Simulation summary

Compound	Method	Remark	Calculated band gap including tail states [eV]
amorphous In-Al-Zn oxide (In:Al:Zn = 1:1:1)	HSE06	a learned potential made the glass; not checked against measurements; this method's gaps are too narrow, to judge by measurements on In-Ga-Zn oxides; larger cells give narrower gaps	2.82
amorphous In-Ga-O (In:Ga = 1:1)	HISS	a learned potential made the glass; larger cells give narrower gaps	3.63
amorphous InGaZnO4 (cooled at 3 K/ps)	DD-RSH-CAM (Thomas-Fermi range)	a learned potential made the glass; this method's gaps are too wide, to judge by measurements; larger cells give narrower gaps	4.32